crystal & space group & case & method & result & observed \\
\hline
monoclinic ordered Zr0.5Ti0.5O2 & No. 4 & - & DFT-PBE & cell length a 5.030 Å; cell parameter along the b axis 5.091 Å; length of lattice vector c 5.215 Å; D_calc 5.120 g cm⁻³; mean nearest-neighbor separation 1.994 Å; interaxial angle β in the conventional cell 99.40 degrees & Zr0.5Ti0.5O2 (orthorhombic, Pbcn): density = 5.06 g/cm³ \\
tetragonal ordered Hf0.25Zr0.5Ti0.25O2 & No. 82 & neutral Va_Ti, 48-site supercell & DFT (r2SCAN) & mean radial displacement of the defect's first coordination shell (positive outward) 0.167 Å; displacement d_max of the most displaced host atom 0.171 Å & - \\
AlB2-type ThAl2 & - & (11-20) slab, film 4.4 angstroms in thickness & r²SCAN+rVV10 & surface formation energy 1.69 J/m^2 & - \\
rhombohedral ordered Si0.5Sn0.5 & No. 160 & neutral Va_Si (next to 1 Si and 3 Sn), 32-site supercell & DFT-PBE & mean radial displacement of the defect's first coordination shell (positive outward) -0.320 Å; displacement d_max of the most displaced host atom 0.332 Å & - \\